When Ge3SiSn4 (Cm) is calculated with PBEsol, the energy of mixing from Ge3Si5 and Ge3Sn5 in the Cm structure is 23.59 meV/atom.